Simulation summary

Compound & System & Theory & Remark & Initial-state O 1s binding energy relative to the average for oxygen in the defect-free film [eV] & Defect-induced initial-state shift in the O 1s binding energy of the same atom [eV] \\
\hline
a-InGaZnO$_{4}$ (low density, 5.53 g/cc) & O atom (bonded to 2 Ga and 2 Zn; to 2 Ga and 1 Zn without the defect; 3.15 Å from the defect) at interstitial H (charge +1; as a hydroxyl; nearest metals Zn at 2.5 Å, Ga at 2.5 Å, Zn at 2.5 Å, Ga at 2.7 Å and Zn at 3.0 Å) & DFT (r2SCAN) & not checked against measurements; a learned potential made the glass; without the cell's charged background, about 0.2 eV higher per unit of positive charge; with the core hole its sign may differ & 0.40 & 0.17 \\